formula	space group	system	functional	work function [eV]
Ti2Ga (10-10) surface	P63/mmc	11.6 Å slab	vdW-DF-C09	3.7